[HISS] oxygen vacancy near the interface between Al2O3 and Ga-terminated GaAs(001), 1.3 Å into the amorphous Al2O3 from interface 2, the lower cation-terminated (001) face of GaAs against Al2O3, at a site bonded to 2 Al + 1 Ga (remark: one site in one model; the same calculation in HSE06 missed its lab check): defect transition level (+1/0) above EV of GaAs = 1.03 eV
[TASK] arsenic vacancy near the interface of (110)-oriented GaAs with HfO2, 5.0 Å deep in GaAs, measured from interface 1 (upper (110) face of GaAs against HfO2), 4 Ga neighbours (remark: one site in one model; a metastable level in HSE06; the defect moves or rebonds away from this site; the same calculation in HSE06 missed its lab check): defect transition level (-1/-2) above EV of GaAs = 0.99 eV, defect transition level (-2/-3) above EV of GaAs = 0.57 eV